1. CoRu2B2 (space group P4/mbm): r2SCAN meta-GGA nearest neighbours (B–B) 1.85 Å, nearest neighbours (Co–B) 2.11 Å, nearest neighbours (Ru–B) 2.26 Å
2. FrK2Cu3As2 (space group R-3m): r²SCAN+rVV10 nearest neighbours (Cu–As) 2.33 Å, nearest neighbours (K–As) 3.38 Å, nearest neighbours (Fr–K) 3.75 Å
3. Ni6Ge2B (space group P-62m): r2SCAN meta-GGA nearest neighbours (Ni–B) 2.07 Å, nearest neighbours (Ni–Ge) 2.39 Å
4. Pa8HfS17 (space group C2/m): r2SCAN meta-GGA nearest neighbours (Hf–S) 2.45 Å, nearest neighbours (Pa–S) 2.73 Å
5. Li2YNpS4 (space group P2/m): r2SCAN meta-GGA nearest neighbours (Li–S) 2.73 Å, nearest neighbours (Y–S) 2.74 Å, nearest neighbours (Np–S) 2.80 Å
6. CrPd14Au (space group P4/mmm): r2SCAN meta-GGA nearest neighbours (Pd–Pd) 2.74 Å, nearest neighbours (Cr–Pd) 2.75 Å, nearest neighbours (Pd–Au) 2.78 Å
7. TbRu4P12 (space group Im-3): r2SCAN meta-GGA nearest neighbours (P–P) 2.30 Å, nearest neighbours (Ru–P) 2.35 Å, nearest neighbours (Tb–P) 3.10 Å
8. Fr2Li2CoO4 (space group P-1): r²SCAN+U nearest neighbours (Co–O) 1.77 Å, nearest neighbours (Li–O) 1.92 Å, nearest neighbours (Fr–O) 2.96 Å